Relaxed structures from a DFT study of S on O's site next to Sn on Hf's site in HfO2 (P21/c)

They can include metastable forms and reference structures, such as a clean host or a free molecule. Learned potentials proposed many of the starting structures, and made any amorphous part.

A periodic cell (Hf47O95SSn, charge +2), relaxed in HSE06:
144
Lattice="-4.2463 10.3485 -5.2284 4.2463 10.3485 5.2284 11.134 -5.1742 -5.2284" pbc="T T T"
Hf 7.631 7.78 -8.942
O 6.17 6.485 -7.922
O 6.601 3.848 -7.712
O 6.677 9.113 -7.725
O 8.516 1.712 -7.052
O 8.627 6.828 -7.136
O 3.379 6.888 -7.032
Hf 5.063 2.765 -6.758
Hf -0.016 7.99 -6.747
Hf 5.083 7.959 -6.729
Hf 7.307 0.213 -6.334
Hf 7.253 5.278 -6.273
Hf 2.206 5.378 -6.318
Hf 2.247 10.572 -6.341
Hf 7.336 10.582 -6.3
O 9.045 9.415 -6.054
O 9.028 -0.867 -6.04
O 9.022 4.24 -5.997
O 3.92 4.275 -6.008
O 3.941 9.491 -6.031
O -1.202 9.584 -5.892
O 10.9 6.537 -5.359
O 5.744 1.335 -5.337
O 10.888 1.353 -5.344
O 0.64 6.494 -5.338
O 5.742 6.483 -5.323
O 0.641 11.646 -5.319
O 5.771 11.684 -5.34
O 10.901 11.707 -5.34
O 6.239 3.846 -5.101
O 1.193 8.963 -5.142
O 6.247 9.007 -5.119
O 8.107 6.095 -4.506
O 8.097 11.23 -4.454
O 8.055 0.912 -4.449
O 2.951 6.007 -4.417
O 2.948 11.206 -4.423
Hf 9.727 -0.148 -4.156
Hf 4.654 4.94 -4.112
Hf 9.799 4.964 -4.15
Hf -0.188 10.065 -4.094
Hf 4.679 10.126 -4.134
Hf 9.795 10.126 -4.142
Hf 9.804 15.303 -4.11
Hf 6.886 2.39 -3.68
Hf 12.019 2.383 -3.709
Hf 1.813 7.493 -3.693
Hf 6.901 7.538 -3.704
Hf 12.025 7.547 -3.694
Hf 1.828 12.738 -3.706
Hf 6.885 12.718 -3.713
Hf 12.053 12.701 -3.704
O -1.512 8.497 -3.497
O -1.634 13.738 -3.471
O 8.619 -1.689 -3.403
O 3.478 3.428 -3.378
O 8.596 3.506 -3.388
O 3.512 8.61 -3.425
O 8.607 8.652 -3.402
O 3.514 13.823 -3.412
O 8.588 13.825 -3.423
S -2.378 10.828 -3.114
O 5.327 1.265 -2.713
O 10.448 1.267 -2.729
O 0.225 6.411 -2.717
O 5.334 6.421 -2.721
O 10.467 6.424 -2.729
O 0.284 11.613 -2.721
O 5.316 11.604 -2.731
O 10.45 11.573 -2.734
O 5.309 16.809 -2.719
O 5.803 -1.244 -2.505
O 0.678 3.91 -2.499
O 5.792 3.911 -2.488
O 10.946 3.918 -2.504
O 0.744 9.077 -2.495
O 5.812 9.087 -2.499
O 10.93 9.074 -2.51
O 0.687 14.293 -2.511
O 5.819 14.278 -2.507
O 7.659 1.714 -1.823
O 12.77 1.708 -1.82
O 2.537 6.876 -1.809
O 7.662 6.852 -1.84
O 12.793 6.876 -1.822
O 7.629 12.023 -1.845
O 2.534 12.09 -1.797
O 2.508 17.285 -1.783
O 2.468 1.703 -1.725
Hf -0.902 2.817 -1.555
Hf 4.22 2.781 -1.505
Hf 9.37 2.823 -1.526
Hf -0.897 7.954 -1.535
Hf 4.252 7.967 -1.529
Hf 9.356 7.97 -1.528
Hf -0.772 13.216 -1.52
Hf 4.252 13.152 -1.522
Sn 1.308 0.139 -1.188
Hf 1.336 5.4 -1.097
Hf 6.465 5.38 -1.086
Hf 11.604 5.39 -1.083
Hf 6.452 10.548 -1.08
Hf 1.365 10.576 -1.07
Hf 1.36 15.765 -1.081
O 3.045 4.303 -0.804
O 8.172 4.291 -0.776
O 13.346 4.314 -0.779
O 8.159 9.442 -0.77
O 3.065 9.477 -0.815
O 3.068 14.67 -0.814
O -0.026 1.355 -0.105
O 4.889 6.485 -0.112
O 10.04 6.506 -0.108
O 4.889 11.671 -0.114
O 5.359 3.825 0.113
O 0.174 3.914 0.086
O 10.504 3.854 0.106
O 0.237 9.04 0.103
O 5.363 8.998 0.117
O 10.489 9.025 0.112
O 0.255 14.214 0.102
O 5.369 14.177 0.118
O 0.309 19.42 0.129
O 2.059 6.031 0.807
O 7.217 6.07 0.801
O 12.378 6.088 0.79
O 2.072 11.22 0.801
O 7.197 11.228 0.809
O 2.059 16.354 0.812
Hf 3.79 4.971 1.063
Hf 8.935 4.975 1.087
Hf 3.783 10.131 1.065
Hf 8.915 10.141 1.091
Hf 3.802 15.307 1.081
Hf 6.028 7.542 1.523
Hf 11.15 7.56 1.526
Hf 6.005 12.715 1.532
O 2.617 8.624 1.808
O 2.619 13.8 1.809
O 7.704 8.686 1.879
O 4.457 6.44 2.494
O 4.429 11.591 2.483
O 4.916 9.094 2.717
Hf 3.334 7.964 3.697

A periodic cell (Hf47O95SSn), relaxed in HSE06:
144
Lattice="-4.2463 10.3485 -5.2284 4.2463 10.3485 5.2284 11.134 -5.1742 -5.2284" pbc="T T T"
Hf 7.737 7.589 -9.021
O 6.074 6.564 -8.173
O 6.659 9.185 -7.792
O 6.636 3.963 -7.668
O 8.52 1.713 -7.037
O 3.406 6.873 -7.043
Hf 5.052 2.765 -6.756
Hf 5.175 7.925 -6.791
Hf -0.007 7.987 -6.754
S 8.193 7.151 -6.583
Hf 7.326 0.211 -6.318
Hf 2.217 5.39 -6.321
Hf 2.227 10.521 -6.294
Hf 7.363 10.567 -6.333
Sn 7.295 5.089 -6.079
O 9.188 9.608 -6.089
O 9.048 -0.873 -6.033
O 3.906 4.269 -6.001
O 3.936 9.435 -6.028
O -1.199 9.472 -5.998
O 9.091 4.218 -5.932
O 10.911 -3.834 -5.417
O 5.746 1.298 -5.343
O 10.902 1.329 -5.342
O 5.702 6.395 -5.34
O 0.646 6.513 -5.347
O 10.924 6.525 -5.315
O 0.646 11.668 -5.324
O 5.784 11.662 -5.346
O 10.921 11.709 -5.325
O 6.188 3.736 -5.062
O 1.112 9.018 -5.102
O 6.245 8.995 -5.132
O 8.058 0.862 -4.425
O 2.924 6.028 -4.405
O -2.187 11.24 -4.39
O 2.962 11.194 -4.415
O 8.076 11.199 -4.414
Hf 4.689 10.099 -4.158
Hf 9.803 10.151 -4.152
Hf 9.781 -0.196 -4.141
Hf 9.82 4.924 -4.066
Hf 4.627 4.959 -4.101
O 7.972 5.798 -4.149
Hf -0.466 10.152 -4.125
Hf 9.779 15.341 -4.14
Hf 12.04 2.373 -3.699
Hf 6.925 7.506 -3.736
Hf 12.035 7.545 -3.688
Hf 1.772 7.555 -3.698
Hf 1.805 12.711 -3.72
Hf 6.886 12.715 -3.713
Hf 12.033 12.735 -3.687
Hf 6.901 2.323 -3.644
O 8.651 8.582 -3.479
O 8.579 -1.674 -3.406
O 3.477 3.441 -3.388
O 8.652 3.369 -3.396
O 3.491 8.623 -3.411
O -1.651 8.668 -3.374
O -1.597 13.785 -3.386
O 3.518 13.787 -3.439
O 8.614 13.8 -3.418
O 5.323 1.232 -2.709
O 10.461 1.288 -2.728
O 0.205 6.435 -2.73
O 5.312 6.428 -2.723
O 10.455 6.433 -2.712
O 0.201 11.633 -2.704
O 5.318 11.593 -2.739
O 10.452 11.623 -2.729
O 5.322 16.779 -2.726
O 5.798 -1.266 -2.496
O 0.685 3.928 -2.512
O 5.793 3.906 -2.48
O 10.938 3.926 -2.491
O 0.678 9.106 -2.495
O 5.815 9.077 -2.523
O 10.927 9.104 -2.512
O 0.769 14.319 -2.522
O 5.812 14.266 -2.505
O 2.513 1.699 -1.806
O 7.638 1.694 -1.77
O 12.758 1.753 -1.796
O 2.514 6.893 -1.803
O 12.768 6.897 -1.818
O 7.599 6.954 -1.772
O 7.613 12.049 -1.827
O 2.504 12.083 -1.803
O 2.525 17.262 -1.822
Hf -0.897 2.817 -1.553
Hf 4.234 2.787 -1.509
Hf 9.366 2.784 -1.514
Hf -0.873 7.957 -1.522
Hf 4.245 7.967 -1.534
Hf 9.347 7.976 -1.532
Hf -0.684 13.237 -1.5
Hf 4.239 13.15 -1.533
Hf 1.332 0.212 -1.089
Hf 1.342 5.391 -1.091
Hf 6.467 5.392 -1.096
Hf 11.581 5.399 -1.081
Hf 6.441 10.544 -1.101
Hf 1.346 10.558 -1.069
Hf 1.369 15.792 -1.081
O 3.044 4.289 -0.787
O 8.188 4.317 -0.821
O 13.308 4.325 -0.812
O 3.064 9.48 -0.806
O 8.182 9.494 -0.827
O 3.073 14.676 -0.814
O 4.885 6.499 -0.112
O 9.991 6.508 -0.119
O 4.886 11.674 -0.13
O 5.366 3.833 0.113
O 10.49 3.836 0.11
O 0.226 3.862 0.08
O 0.266 9.017 0.125
O 5.371 9.011 0.106
O 10.481 9.008 0.107
O 0.307 14.219 0.116
O 5.365 14.183 0.11
O 0.233 19.386 0.144
O 2.073 6.036 0.811
O 7.191 6.032 0.811
O 12.288 6.041 0.788
O 2.089 11.221 0.812
O 7.196 11.218 0.788
O 2.105 16.442 0.799
Hf 3.795 4.955 1.091
Hf 8.924 4.969 1.081
Hf 3.8 10.133 1.085
Hf 8.913 10.132 1.076
Hf 3.811 15.314 1.076
Hf 6.018 7.544 1.519
Hf 11.146 7.557 1.537
Hf 6.017 12.71 1.521
O 2.625 8.633 1.813
O 7.732 8.639 1.809
O 2.614 13.823 1.798
O 4.446 6.445 2.508
O 4.453 11.608 2.474
O 4.931 9.098 2.736
Hf 3.354 7.993 3.713

A periodic cell (Hf47O95SSn, charge -2), relaxed in HSE06:
144
Lattice="-4.2463 10.3485 -5.2284 4.2463 10.3485 5.2284 11.134 -5.1742 -5.2284" pbc="T T T"
Hf 7.572 7.733 -8.847
O 6.092 6.463 -7.85
O 6.66 3.901 -7.696
O 6.6 9.168 -7.697
O 8.501 1.733 -6.999
O 3.344 6.93 -6.995
Hf 5.118 2.822 -6.762
O 8.31 7.191 -6.752
Hf 0.025 7.928 -6.766
Hf 5.078 7.966 -6.704
Hf 7.371 5.423 -6.362
Hf 7.318 0.209 -6.323
Hf 2.218 5.368 -6.308
Hf 2.218 10.559 -6.319
Hf 7.332 10.593 -6.291
O 9.086 4.327 -6.079
O 9.097 9.581 -6.071
O 9.046 -0.853 -6.035
O 3.942 4.315 -6.033
O -0.897 9.5 -5.986
O 3.953 9.526 -6.035
O 10.854 6.49 -5.351
O 10.899 11.585 -5.37
O 5.754 1.335 -5.344
O 10.88 1.35 -5.339
O 0.643 6.471 -5.332
O 5.749 6.516 -5.297
O 0.659 11.665 -5.308
O 5.767 11.695 -5.338
O 10.644 -3.619 -5.154
O 6.255 3.848 -5.119
O 1.322 8.939 -5.096
O 6.247 9.026 -5.104
O 11.168 13.968 -5.05
O 8.038 0.869 -4.42
O 2.974 6.015 -4.42
O 8.042 5.971 -4.382
O 2.956 11.214 -4.41
O 8.076 11.22 -4.407
Hf 9.744 -0.171 -4.152
Hf 9.813 10.144 -4.161
Hf 4.713 4.961 -4.139
Hf 9.79 4.958 -4.148
Hf -0.22 10.007 -4.092
Hf 4.682 10.141 -4.134
Hf 9.852 15.338 -4.148
Hf 6.881 2.388 -3.706
Hf 12.006 2.391 -3.703
Hf 1.831 7.485 -3.677
Hf 6.91 7.537 -3.715
Hf 12.017 7.546 -3.701
S -2.474 10.785 -3.729
Hf 1.778 12.724 -3.684
Hf 6.916 12.743 -3.691
Hf 12.049 12.689 -3.707
O -1.43 8.366 -3.501
O 8.634 8.608 -3.456
O 8.612 -1.716 -3.411
O 8.627 3.424 -3.445
O 3.531 3.475 -3.44
O 3.542 8.608 -3.414
O -1.682 13.77 -3.432
O 3.506 13.8 -3.421
O 8.598 13.838 -3.403
O 5.329 1.255 -2.724
O 10.426 1.279 -2.729
O 0.247 6.387 -2.7
O 5.336 6.429 -2.703
O 10.437 6.431 -2.738
O 0.255 11.576 -2.7
O 5.338 11.606 -2.74
O 10.461 11.599 -2.738
O 5.339 16.754 -2.738
O 5.813 -1.257 -2.514
O 0.679 3.922 -2.488
O 5.839 3.929 -2.503
O 10.902 3.934 -2.499
O 0.762 9.054 -2.472
O 5.835 9.099 -2.514
O 10.92 9.099 -2.509
O 0.657 14.228 -2.508
O 5.811 14.26 -2.494
O 7.629 1.727 -1.806
O 2.551 1.85 -1.822
O 12.719 1.751 -1.795
O 2.552 6.887 -1.786
O 7.635 6.906 -1.802
O 12.729 6.915 -1.806
O 2.541 12.058 -1.804
O 7.645 12.071 -1.811
O 2.498 17.253 -1.79
Hf -0.891 2.777 -1.523
Hf 4.248 2.813 -1.537
Hf 9.355 2.802 -1.534
Hf -0.891 7.95 -1.536
Hf 4.266 7.984 -1.52
Hf 9.362 7.972 -1.539
Hf -0.96 13.14 -1.514
Hf 4.249 13.139 -1.523
Sn 1.475 0.122 -1.111
Hf 1.339 5.389 -1.075
Hf 6.461 5.396 -1.074
Hf 11.59 5.391 -1.079
Hf 1.339 10.571 -1.065
Hf 6.47 10.563 -1.097
Hf 1.321 15.706 -1.102
O 3.08 4.34 -0.806
O 8.182 4.31 -0.82
O 13.3 4.346 -0.817
O 3.063 9.477 -0.8
O 8.2 9.484 -0.81
O 3.062 14.636 -0.809
O 4.915 11.665 -0.159
O 4.89 6.509 -0.096
O 9.994 6.514 -0.122
O 5.374 3.843 0.123
O 10.483 3.841 0.109
O 0.243 3.954 0.126
O 0.232 9.022 0.105
O 5.401 9.019 0.066
O 10.497 9.014 0.109
O 0.217 14.146 0.095
O 5.369 14.183 0.121
O 7.205 6.02 0.809
O 12.273 6.005 0.838
O 2.07 6.056 0.827
O 2.046 11.229 0.792
O 7.198 11.205 0.816
O 2.04 16.323 0.807
Hf 3.775 4.934 1.097
Hf 8.923 4.955 1.078
Hf 3.794 10.134 1.087
Hf 8.913 10.125 1.093
Hf 3.785 15.288 1.099
Hf 5.994 7.544 1.525
Hf 11.158 7.54 1.521
Hf 6.019 12.721 1.546
O 7.736 8.617 1.814
O 2.5 8.699 1.823
O 2.565 13.837 1.814
O 4.33 11.723 2.343
O 4.438 6.364 2.504
O 4.805 8.931 2.547
Hf 3.326 7.97 3.699

A periodic cell (Hf47O95SSn, charge +2), relaxed in DD-r2SCAN (22% exact exchange):
144
Lattice="-4.2408 10.328 -5.2028 4.2408 10.328 5.2028 11.0645 -5.164 -5.2028" pbc="T T T"
Hf 7.568 7.766 -8.907
O 6.113 6.471 -7.879
O 6.552 3.841 -7.679
O 6.627 9.098 -7.691
O 8.566 6.808 -7.106
O 8.442 1.727 -7.002
O 3.328 6.895 -6.978
Hf 5.021 2.757 -6.725
Hf 5.039 7.942 -6.695
Hf -0.037 7.972 -6.712
Hf 7.252 0.21 -6.304
Hf 2.175 5.365 -6.287
Hf 2.217 10.548 -6.312
Hf 7.279 10.557 -6.27
Hf 7.198 5.267 -6.244
O 8.979 -0.847 -6.027
O 8.969 4.245 -5.979
O 3.897 4.287 -5.996
O 8.989 9.404 -6.038
O 3.921 9.496 -6.021
O -1.209 9.577 -5.875
O 5.695 1.334 -5.307
O 10.812 1.352 -5.313
O 0.615 6.484 -5.307
O 5.693 6.471 -5.292
O 10.825 6.524 -5.329
O 0.62 11.626 -5.291
O 5.72 11.663 -5.308
O 10.825 11.686 -5.309
O 6.197 3.836 -5.079
O 1.179 8.944 -5.124
O 6.207 8.987 -5.098
O 8.046 6.072 -4.475
O 7.988 0.89 -4.409
O 2.906 5.973 -4.376
O 2.904 11.16 -4.381
O 8.032 11.19 -4.417
Hf 9.67 -0.145 -4.135
Hf 4.619 4.932 -4.091
Hf 9.742 4.957 -4.13
Hf -0.195 10.047 -4.078
Hf 4.645 10.11 -4.113
Hf 9.737 10.109 -4.122
Hf 9.747 15.278 -4.091
Hf 6.839 2.389 -3.663
Hf 11.949 2.381 -3.692
Hf 1.792 7.482 -3.676
Hf 6.855 7.527 -3.685
Hf 11.954 7.535 -3.678
Hf 1.807 12.716 -3.689
Hf 6.84 12.696 -3.694
Hf 11.984 12.68 -3.685
O -1.5 8.465 -3.493
O -1.627 13.698 -3.469
O 8.581 -1.706 -3.404
O 3.463 3.402 -3.378
O 8.555 3.484 -3.385
O 3.5 8.57 -3.429
O 8.566 8.62 -3.398
O 3.503 13.772 -3.414
O 8.55 13.779 -3.425
S -2.377 10.812 -3.116
O 5.287 1.26 -2.697
O 10.382 1.263 -2.71
O 0.21 6.395 -2.699
O 5.293 6.406 -2.703
O 10.4 6.411 -2.712
O 10.384 11.549 -2.717
O 0.272 11.587 -2.704
O 5.275 11.579 -2.712
O 5.269 16.774 -2.7
O 5.773 -1.239 -2.497
O 0.673 3.903 -2.491
O 5.76 3.905 -2.479
O 10.892 3.912 -2.497
O 0.741 9.06 -2.487
O 5.782 9.072 -2.491
O 10.876 9.059 -2.504
O 0.682 14.264 -2.504
O 5.79 14.252 -2.499
O 7.601 1.733 -1.794
O 12.69 1.722 -1.795
O 2.504 6.885 -1.782
O 7.606 6.856 -1.814
O 12.709 6.883 -1.796
O 7.572 12.019 -1.819
O 2.5 12.089 -1.767
O 2.473 17.272 -1.755
O 2.437 1.714 -1.697
Hf -0.902 2.808 -1.546
Hf 4.194 2.772 -1.496
Hf 9.321 2.816 -1.516
Hf -0.895 7.936 -1.528
Hf 4.228 7.948 -1.521
Hf 9.307 7.952 -1.52
Hf 4.228 13.123 -1.513
Hf -0.77 13.184 -1.516
Sn 1.295 0.139 -1.184
Hf 1.325 5.387 -1.093
Hf 6.427 5.366 -1.08
Hf 11.542 5.376 -1.079
Hf 6.415 10.524 -1.075
Hf 1.355 10.552 -1.066
Hf 1.349 15.73 -1.077
O 3.042 4.314 -0.818
O 8.143 4.302 -0.787
O 13.294 4.326 -0.794
O 8.129 9.442 -0.781
O 3.064 9.48 -0.831
O 3.066 14.663 -0.83
O -0.041 1.35 -0.103
O 4.858 6.475 -0.106
O 9.983 6.495 -0.103
O 4.858 11.65 -0.107
O 5.339 3.816 0.109
O 10.459 3.844 0.101
O 0.178 3.905 0.078
O 0.242 9.019 0.097
O 5.343 8.979 0.112
O 10.444 9.005 0.107
O 5.349 14.147 0.113
O 0.259 14.183 0.095
O 0.319 19.384 0.123
O 2.036 5.999 0.819
O 7.169 6.038 0.817
O 12.305 6.056 0.803
O 2.049 11.175 0.815
O 7.149 11.186 0.824
O 2.036 16.301 0.826
Hf 3.775 4.964 1.059
Hf 8.896 4.968 1.083
Hf 3.769 10.114 1.061
Hf 8.876 10.124 1.087
Hf 3.787 15.28 1.077
Hf 6 7.531 1.516
Hf 11.097 7.549 1.518
Hf 5.977 12.693 1.525
O 2.623 8.586 1.781
O 2.627 13.75 1.781
O 7.684 8.651 1.855
O 4.436 6.423 2.487
O 4.409 11.564 2.479
O 4.906 9.079 2.699
Hf 3.331 7.945 3.679

A periodic cell (Hf47O95SSn), relaxed in DD-r2SCAN (22% exact exchange):
144
Lattice="-4.2408 10.328 -5.2028 4.2408 10.328 5.2028 11.0645 -5.164 -5.2028" pbc="T T T"
Hf 7.671 7.575 -8.971
O 6.018 6.541 -8.116
O 6.608 9.164 -7.756
O 6.588 3.957 -7.633
O 8.44 1.73 -6.982
O 3.351 6.879 -6.989
Hf 5.124 7.908 -6.754
Hf 5.008 2.756 -6.72
Hf -0.027 7.967 -6.719
S 8.134 7.14 -6.533
Hf 7.269 0.206 -6.285
Hf 2.183 5.375 -6.289
Hf 2.192 10.499 -6.263
Hf 7.306 10.541 -6.301
Sn 7.236 5.081 -6.053
O 9.135 9.604 -6.073
O 8.999 -0.851 -6.02
O 3.88 4.279 -5.988
O 3.908 9.437 -6.015
O -1.2 9.472 -5.985
O 9.033 4.23 -5.918
O 10.833 -3.826 -5.379
O 5.695 1.298 -5.31
O 10.824 1.327 -5.309
O 5.654 6.383 -5.311
O 0.618 6.502 -5.314
O 10.849 6.511 -5.282
O 0.619 11.647 -5.293
O 5.732 11.64 -5.313
O 10.843 11.687 -5.291
O 1.095 8.998 -5.08
O 6.199 8.977 -5.109
O 6.146 3.727 -5.042
O 7.988 0.838 -4.383
O 2.879 5.995 -4.363
O -2.203 11.201 -4.353
O 2.917 11.152 -4.374
O 8.008 11.155 -4.373
Hf 9.721 -0.193 -4.119
Hf 4.591 4.949 -4.079
O 7.901 5.768 -4.112
Hf -0.476 10.134 -4.103
Hf 4.652 10.083 -4.135
Hf 9.743 10.132 -4.13
Hf 9.72 15.312 -4.118
Hf 9.756 4.919 -4.046
Hf 11.965 2.371 -3.679
Hf 1.748 7.543 -3.678
Hf 6.878 7.494 -3.719
Hf 11.962 7.532 -3.668
Hf 1.782 12.689 -3.703
Hf 6.839 12.692 -3.694
Hf 11.958 12.713 -3.665
Hf 6.853 2.322 -3.626
O 8.609 8.547 -3.475
O 8.539 -1.693 -3.407
O 8.611 3.342 -3.397
O 3.463 3.411 -3.39
O -1.643 8.632 -3.371
O 3.475 8.585 -3.411
O -1.59 13.741 -3.383
O 3.504 13.739 -3.439
O 8.575 13.751 -3.418
O 5.281 1.227 -2.69
O 10.394 1.28 -2.707
O 0.187 6.42 -2.709
O 5.271 6.413 -2.705
O 10.388 6.418 -2.692
O 0.187 11.607 -2.687
O 5.276 11.567 -2.719
O 10.384 11.596 -2.709
O 5.279 16.742 -2.706
O 5.766 -1.262 -2.487
O 0.678 3.921 -2.502
O 5.76 3.899 -2.472
O 10.88 3.92 -2.483
O 0.67 9.089 -2.485
O 5.784 9.059 -2.515
O 10.871 9.086 -2.503
O 5.78 14.239 -2.497
O 0.762 14.292 -2.514
O 2.479 1.716 -1.779
O 12.674 1.767 -1.767
O 2.48 6.9 -1.775
O 12.684 6.902 -1.789
O 7.553 12.045 -1.798
O 2.47 12.08 -1.775
O 2.49 17.247 -1.795
O 7.577 1.714 -1.741
O 7.543 6.957 -1.748
Hf -0.897 2.806 -1.543
Hf 4.208 2.778 -1.501
Hf 9.314 2.775 -1.505
Hf -0.876 7.94 -1.51
Hf 4.22 7.947 -1.525
Hf 9.296 7.956 -1.522
Hf 4.213 13.12 -1.523
Hf -0.683 13.207 -1.493
Hf 1.318 0.208 -1.082
Hf 1.327 5.378 -1.084
Hf 6.43 5.377 -1.093
Hf 11.518 5.384 -1.074
Hf 1.334 10.533 -1.064
Hf 6.404 10.519 -1.095
Hf 1.355 15.758 -1.075
O 3.039 4.3 -0.801
O 8.159 4.329 -0.834
O 13.253 4.335 -0.824
O 3.059 9.48 -0.819
O 8.152 9.494 -0.839
O 3.067 14.666 -0.826
O 4.853 6.487 -0.106
O 9.935 6.497 -0.111
O 4.853 11.652 -0.122
O 0.23 3.85 0.078
O 5.345 3.824 0.107
O 10.443 3.826 0.106
O 0.266 8.996 0.121
O 5.349 8.99 0.102
O 10.434 8.988 0.103
O 0.311 14.188 0.112
O 5.342 14.152 0.106
O 0.237 19.344 0.14
O 2.049 6.005 0.826
O 7.143 6 0.824
O 12.215 6.008 0.804
O 2.066 11.177 0.828
O 7.146 11.174 0.804
O 2.081 16.39 0.815
Hf 3.779 4.949 1.086
Hf 8.882 4.961 1.077
Hf 3.784 10.114 1.082
Hf 8.871 10.114 1.073
Hf 3.794 15.286 1.074
Hf 5.99 7.531 1.511
Hf 11.092 7.543 1.529
Hf 5.988 12.687 1.514
O 2.628 8.594 1.788
O 7.711 8.6 1.783
O 2.618 13.774 1.774
O 4.423 6.429 2.502
O 4.429 11.582 2.47
O 4.918 9.081 2.718
Hf 3.347 7.972 3.697

A periodic cell (Hf47O95SSn, charge -2), relaxed in DD-r2SCAN (22% exact exchange):
144
Lattice="-4.2408 10.328 -5.2028 4.2408 10.328 5.2028 11.0645 -5.164 -5.2028" pbc="T T T"
Hf 7.508 7.717 -8.81
O 6.035 6.446 -7.81
O 6.607 3.891 -7.663
O 6.548 9.151 -7.665
O 8.427 1.748 -6.951
O 3.292 6.933 -6.945
Hf 5.073 2.812 -6.73
O 8.24 7.182 -6.706
Hf 0.005 7.909 -6.731
Hf 5.032 7.947 -6.671
Hf 7.262 0.205 -6.295
Hf 2.186 5.354 -6.28
Hf 7.311 5.407 -6.33
Hf 2.186 10.535 -6.292
Hf 7.274 10.567 -6.263
O 9.032 4.331 -6.061
O 9.042 9.575 -6.059
O 8.995 -0.833 -6.023
O 3.917 4.325 -6.02
O -0.889 9.513 -5.982
O 3.927 9.527 -6.024
O 5.702 1.334 -5.314
O 10.802 1.349 -5.31
O 0.618 6.46 -5.301
O 5.697 6.503 -5.268
O 10.778 6.479 -5.32
O 0.636 11.648 -5.278
O 10.822 11.561 -5.34
O 5.715 11.672 -5.307
O 10.567 -3.607 -5.127
O 6.214 3.839 -5.099
O 1.301 8.916 -5.079
O 6.203 9.005 -5.085
O 11.098 13.935 -5.029
O 7.969 0.846 -4.381
O 2.929 5.98 -4.38
O 2.91 11.167 -4.369
O 8.008 11.176 -4.369
O 7.975 5.941 -4.345
Hf 9.684 -0.168 -4.131
Hf 9.729 4.949 -4.127
Hf 4.677 4.953 -4.118
Hf -0.228 9.995 -4.075
Hf 4.646 10.123 -4.114
Hf 9.751 10.125 -4.142
Hf 9.792 15.309 -4.132
Hf 6.834 2.386 -3.69
Hf 11.931 2.388 -3.686
Hf 1.807 7.473 -3.661
Hf 6.863 7.525 -3.7
Hf 11.943 7.533 -3.686
S -2.476 10.761 -3.716
Hf 1.757 12.703 -3.668
Hf 6.867 12.719 -3.676
Hf 11.977 12.667 -3.691
O -1.425 8.341 -3.503
O 8.594 8.57 -3.457
O 8.57 -1.73 -3.41
O 3.517 3.442 -3.442
O 8.586 3.397 -3.444
O 3.527 8.568 -3.418
O -1.676 13.727 -3.43
O 3.493 13.75 -3.425
O 8.555 13.792 -3.404
O 5.287 1.25 -2.707
O 10.358 1.273 -2.711
O 0.229 6.374 -2.683
O 5.295 6.413 -2.687
O 10.369 6.415 -2.719
O 0.239 11.553 -2.684
O 5.295 11.581 -2.723
O 10.394 11.575 -2.721
O 5.297 16.72 -2.72
O 5.784 -1.254 -2.509
O 0.672 3.918 -2.485
O 5.805 3.922 -2.495
O 10.845 3.927 -2.493
O 0.755 9.04 -2.467
O 5.803 9.082 -2.508
O 10.863 9.083 -2.504
O 0.65 14.203 -2.502
O 5.779 14.235 -2.489
O 7.57 1.744 -1.78
O 12.635 1.766 -1.77
O 2.514 1.865 -1.794
O 2.517 6.894 -1.761
O 7.576 6.912 -1.776
O 12.645 6.921 -1.782
O 2.507 12.057 -1.777
O 7.585 12.066 -1.786
O 2.464 17.244 -1.761
Hf -0.892 2.769 -1.518
Hf 4.223 2.803 -1.528
Hf 9.304 2.794 -1.526
Hf -0.891 7.933 -1.53
Hf 4.24 7.964 -1.513
Hf 9.311 7.952 -1.532
Hf -0.962 13.108 -1.508
Hf 4.224 13.11 -1.516
Sn 1.48 0.119 -1.118
Hf 1.326 5.375 -1.072
Hf 6.423 5.381 -1.07
Hf 11.528 5.377 -1.076
Hf 1.328 10.547 -1.06
Hf 6.432 10.538 -1.093
Hf 1.308 15.672 -1.098
O 8.152 4.323 -0.834
O 3.075 4.351 -0.821
O 13.245 4.356 -0.834
O 3.059 9.478 -0.816
O 8.17 9.485 -0.825
O 3.059 14.631 -0.826
O 4.884 11.644 -0.154
O 4.857 6.497 -0.092
O 9.938 6.503 -0.117
O 5.351 3.834 0.117
O 10.436 3.831 0.102
O 0.245 3.943 0.118
O 0.234 9.002 0.098
O 5.38 8.998 0.06
O 10.45 8.993 0.101
O 0.22 14.115 0.086
O 5.346 14.152 0.114
O 2.046 6.024 0.838
O 7.155 5.986 0.824
O 12.203 5.975 0.847
O 2.024 11.186 0.804
O 7.15 11.162 0.829
O 2.017 16.272 0.819
Hf 3.758 4.928 1.092
Hf 8.884 4.949 1.072
Hf 3.778 10.116 1.081
Hf 8.874 10.107 1.087
Hf 3.769 15.262 1.092
Hf 5.968 7.532 1.515
Hf 11.106 7.527 1.512
Hf 5.99 12.698 1.535
O 7.716 8.58 1.788
O 2.504 8.66 1.793
O 2.567 13.792 1.784
O 4.308 11.7 2.335
O 4.416 6.351 2.495
O 4.791 8.914 2.53
Hf 3.322 7.95 3.68
